Computed values

At the OFR2 level, Nb2In5 (P4/mbm) shows a calculated E_gap of 0.00 eV. According to r2SCAN meta-GGA, Ge_Ga in Ga2S3 (#109) (1-in-16 replacement) has a substitution energy E_sub of 2.27 eV. According to r2SCAN meta-GGA, Zr substituting for K in rhombohedral KNbO3 (R3m) (1 in 7) has a substitution energy E_sub of 0.05 eV. According to DFT (PBEsol), neutral V_Fe (site 1 of 2) in Al4Fe8U (#12) (26 atoms per supercell) (remark: doubtful) has an electronic density of states near the Fermi level (within about 0.4 eV) of 1.155 states/eV per atom, a spin polarization around the Fermi energy of -21.27 %, a net spin magnetisation per cell of 17.89 μ_B and a maximum atom-resolved spin moment of 1.694 μ_B.